First-principles data

With Meep, on r2SCAN, we obtain for cubic Hg1 Ni1 Tm4 [F-43m] (gap: HSE06, wavelength: 365, period: 40, width: 12, height: 150) a wire-grid extinction ratio (ER) at λ = 365 nm of 25.1 dB and a WGP transmittance at 365 nm of 78 %.
With Meep, on r2SCAN, we obtain for Zr4BN3 [Pm-3m] a wire-grid extinction ratio (ER) at λ = 365 nm of 16.2 dB and a WGP transmittance at 365 nm of 67 %.